r2SCAN+rVV10 run on amorphous GeSe, reaction Ge-Ge + HF → Ge-F + H-Ge of one molecule with one Ge-Ge bond, at one 2.59 Å bond picked for a low transition state, with the attacked Ge bonded to 2 Se and 1 Ge, and the leaving Ge to 3 Se and 1 Ge at angles of 107°, 116° and 122° to the bond (remark: not checked against measurements; a learned potential made the glass) finished: relative energy ΔE of the reactant complex (free gas + empty glass = 0) = -0.14 eV
r2SCAN on r2SCAN+rVV10 geometries run on hydrogenated amorphous silicon carbide (SiC:H) with 42% H (modelled as Si40C44H60), reaction Si-CH3 + H2S → Si-SH + CH4 of one molecule with one Si-CH3 bond, at one 1.88 Å bond picked as typical, with the attacked Si bonded to 4 C, and the leaving C to 3 H and 1 Si at angles of 106°, 108° and 120° to the bond (remark: not checked against measurements; the glass is a bond-switching model) finished: relative energy ΔE of the reactant complex (free gas + empty glass = 0) = 0.83 eV
PBE0-D3(BJ) on r2SCAN+rVV10 geometries run on glassy As2Se3, reaction Se-Se + H2O → Se-OH + H-Se of one molecule with one Se-Se bond, bond length 2.37 Å at one typical site, Se under attack bonded to 1 Se and 1 As, leaving Se to 1 Se and 1 As, inclined 101° to the bond (remark: not checked against measurements; a learned potential made the glass) finished: relative energy ΔE of the reactant complex (free gas + empty glass = 0) = -0.25 eV
r2SCAN on r2SCAN+rVV10 geometries run on glassy Zr2Al2O7, reaction Al-O + H2 → Al-H + H-O of one molecule with one Al-O bond, single site chosen for a low-energy product: bond length 1.81 Å, Al under attack bound to 5 O, departing O bound to 2 Al and 1 Zr with angles of 104° and 136° to that bond (remark: not checked against measurements; a learned potential made the glass; the search is unsure in glasses with a metal) finished: relative energy ΔE of the reactant complex (free gas + empty glass = 0) = 1.05 eV